First-principles data

Within DFT (PBEsol), diffusion of the interstitial H along the coincidence interface of Si-terminated CoSi2(111) with N-terminated wurtzite AlN(000-1) (periodic interface cell with 9:13 surface cells, 13.9° between the lattices, AlN strain 0.7% × 0.7%) (remark: the same calculation in r2SCAN missed its lab check; an idealized interface) is found to have an E_seg relative to the same defect in bulk CoSi₂ (negative = bound) of -0.92 eV.